Simulation summary

## Zr15IrO32 in P1
r²SCAN results
volume: 11.8 Å³ per atom